Computed values

We ran DD-PBE0 on F on O's site in amorphous In-Ga-Zn oxide (In:Ga:Zn = 1:1:4) (at an O site originally bonded to Ga at 1.86 Å, Zn at 2.06 Å, In at 2.09 Å, Fermi level at the conduction band minimum, against ½F2 and ½O2) (remark: a learned potential made the glass; not checked against measurements; one site in one model; may include the glass's own relaxation; includes a lasting rearrangement of the glass) and found that its formation energy of the defect in the -1 charge state is 0.54 eV. We ran DFT-r2SCAN on a Zn atom (neighbours O at 1.90, 1.96 and 2.03 Å; H at 1.66 Å; nearest metal Zn at 2.71 Å; 1.66 Å from the defect) at interstitial H (charge -1; as H on metal; nearest metals Zn at 1.7 Å, Zn at 1.9 Å, In at 2.5 Å, Zn at 2.6 Å and Zn at 2.7 Å) in In-Zn-O in the amorphous phase (In:Zn at. ratio 1:5) (remark: such values missed their lab check; a learned potential made the glass; usually not the lowest form at this charge) and found that its ⁶⁷Zn quadrupolar coupling constant C_Q is -24.7 MHz and its electric field gradient asymmetry parameter is 0.84. We ran scalar-relativistic MP2 on the isolated neutral Fe–Rb diatomic system (lowest electronic state found, head-on collision, by centre-of-mass energy) (remark: not checked against measurements; less sure, as one determinant describes the pair poorly; far from CCSD(T), as second order isn't enough) and found that its distance of closest approach at 10 eV is 1.525 angstrom. We ran r²SCAN+rVV10 on one Y atom on free-standing graphene with a single C vacancy (at the transition state for passing through) (remark: the spin state depends on the k-mesh) and found that its Hirshfeld moment on Y is 0.06 Bohr magnetons and its net spin magnetization is 1 Bohr magnetons.